Simulation summary

| compound | symmetry | case | theory | work function Φ [eV] |
|---|---|---|---|---|
| SrCa2Au3 | P4/mmm | (101) surface, 13.8 Å film | DFT (r2SCAN) | 3.13 |